With rev-vdW-DF2, we obtain for C₂H₄_ads on rhodium (100) a shortest adsorbate-to-substrate C–Rh bond distance of 2.13 Å, a C–H bond distance in the adsorbate of 1.10 Å and an adsorbate C–C bond length of 1.46 Å. With rev-vdW-DF2, we obtain for CH₃CCCCH₂ adsorbed on the AlCl-precovered (4.9 nm⁻²), Al/Rh-terminated RhAl(110) surface (1.01 nm² cell) (remark: an adsorbed state may be short-lived) a shortest adsorbate-to-substrate C–Rh bond distance of 2.12 Å, a shortest adsorbate-to-substrate C–Al bond distance of 2.06 Å and a longest C-C bond length in the adsorbate of 1.51 Å.